Mg2CdS2Se [R3m, #160] was studied in DFT (PBEsol), where its bulk modulus B_0 equals 55 GPa. BaMoV2O8 [P-3m1] was studied in CHGNet 0.3.0 (machine-learned potential), where its bulk modulus B_0 equals 44 GPa. CNAS (Ca3Al3Si2NbO14) was studied in r2SCAN meta-GGA, where its bulk modulus B_0 equals 113 GPa. AlRu12Si3 [P4/mmm, #123] (on the lattice of Ni12AlSi3) was studied in DFT (PBEsol), where its bulk modulus B_0 equals 730 GPa.